| crystal | space group | functional | remark | heat of formation [eV atom⁻¹] | experiment |
|---|---|---|---|---|---|
| MgScPd$_4$Sn$_2$ | R$\bar{3}$m | DFT-r2SCAN | - | -0.78 | - |
| Ga$_3$Al$_2$P$_2$Sb$_3$ | Cm | PET-OMat-S (machine-learned potential) | - | -0.26 | - |
| TiPdSi | P$\bar{6}$2m | DFT-PBEsol | - | -0.89 | - |
| ScAg$_2$Zn | P4mm | r2SCAN+D3(BJ) | - | -0.19 | - |
| B-Ta$_2$O$_5$ | C2/c | SCAN+rVV10 | doubtful: it includes the strain energy of another functional's geometry | -3.13 | Ta2O5 (phase not stated): formation enthalpy = -2090 kJ/mol (298 K) |
| CsRbAuP | Ama2 | DFT-HSE06 | - | -0.47 | - |
| Pt$_3$Cu$_4$ | R3 | DFT-HSE06 | - | -0.15 | - |
| Ba3SrSb4O14 | Amm2 | DFT-PBEsol | - | -2.09 | - |